compound	functional	remark	ΔG_ads (harmonic approximation, 200 °C, 10 Pa) [eV]	ΔG_ads (harmonic approximation, 300 °C, 10 Pa) [eV]	ΔG_ads (harmonic approximation, 400 °C, 10 Pa) [eV]
AlH₂F on Al-terminated RuAl(100)	RPBE//rev-vdW-DF2	the same calculation in rev-vdW-DF2 missed its lab check on binding energies	-0.56	-0.29	-0.03
SiH₄ adsorbate on Mo(110)	rev-vdW-DF2	this method missed its lab check on binding energies; some starts fell apart, so it may be short-lived	-1.36	-1.12	-0.89
C₂H₆ adsorbate on Ru(10-11)	optB88-vdW//rev-vdW-DF2	the same calculation in rev-vdW-DF2 missed its lab check on binding energies	0.60	0.80	1.00
N₂ adsorbate on Ir(111)	optB88-vdW//rev-vdW-DF2	the same calculation in rev-vdW-DF2 missed its lab check on binding energies	0.53	0.75	0.98